Calculated properties

Calculations on a (010)-oriented surface of K3Ta2AsS11 (Cc, monoclinic) (outermost layer S, subsurface 2 K) with DFT-r2SCAN yield an outer atoms move out from slab middle (S) of 0.09 Å.